Zr2TiTe2 in I4/mmm
functional: r2SCAN+D4
magnetization M: 0.00 Bohr magnetons per atom

orthorhombic calcium metaplumbate (CaPbO3) in Pnma, No. 62
functional: r2SCANh
magnetization M: 0.00 Bohr magnetons per atom

trigonal BeFe3TaHf in P-3m1, No. 164
functional: r²SCAN
magnetization M: 0.00 Bohr magnetons per atom

rhombohedral LaRbO2 in R-3m, No. 166
functional: r²SCAN
magnetization M: 0.00 Bohr magnetons per atom

tetragonal Cu3Cs2Se3 in P4/nmm, No. 129
functional: r²SCAN
magnetization M: 0.00 Bohr magnetons per atom

MnB2S4 in I-4
functional: r²SCAN
magnetization M: 0.00 Bohr magnetons per atom

orthorhombic InRhMg in Pmmm, No. 47
functional: GGA-PBE
magnetization M: 0.00 Bohr magnetons per atom

tetragonal Rb2CsCl3 in I4/mmm, No. 139
functional: r2SCAN+rVV10
magnetization M: 0.00 Bohr magnetons per atom

hexagonal Al5NiSc3 in P-62m, No. 189
functional: r²SCAN
magnetization M: 0.00 Bohr magnetons per atom

orthorhombic TiCuNaS3 in Cmcm, No. 63
functional: r²SCAN
magnetization M: 0.00 Bohr magnetons per atom

monoclinic Ni8Cs9O17 in C2/m, No. 12
functional: r²SCAN
remark: the magnetic order is undecided
magnetization M: 0.03 Bohr magnetons per atom

monoclinic Mn2La3As2F7 in C2/m, No. 12
functional: r2SCAN+U
magnetization M: 0.00 Bohr magnetons per atom

orthorhombic BeGd2O4 in Pna21, No. 33
functional: r²SCAN
magnetization M: 0.00 Bohr magnetons per atom

tetragonal Li3RbBr4 in I-42m, No. 121
functional: r²SCAN
magnetization M: 0.00 Bohr magnetons per atom

InSb in Pa-3
functional: GGA-PBEsol
magnetization M: 0.00 Bohr magnetons per atom

Cu2FeI4 in I-42m
functional: r2SCAN+U
magnetization M: 0.00 Bohr magnetons per atom